DFT results

| crystal | symmetry | theory | density of states at the Fermi energy [per eV per atom] |
|---|---|---|---|
| hexagonal MgFeAl₉ | P6₃/mmc, No. 194 | DFT-r2SCAN | 0.42 |